DFT results

Crystal	System	Theory	Remark	Result
the reaction HF* → F* + H* on Mo(110) precovered with 10.7 O per nm²	1.12 nm² cell	rev-vdW-DF2	this method missed its lab check on clean surfaces' barriers; the layer has a lower arrangement that the search missed	transition-state energy relative to the adsorbed reactant 0.76 eV; apparent activation barrier, referenced to the gas-phase reactant 0.35 eV; transition-state energy relative to that on the clean surface, both referenced to the gas phase 0.56 eV
NH2NH* dissociation into NH2* and NH* on Ru(10-15)	-	rev-vdW-DF2	this method missed its lab check	transition-state energy relative to the adsorbed reactant 0.61 eV